Calculated properties

gaseous CoH2F⁺ (quartet, rearranged, cation of: fluorodihydridocobalt) was studied in ωB97X-D3(BJ), where its shortest Co–H interatomic distance equals 1.920 Å and its internuclear separation R(Co–F) equals 1.690 Å.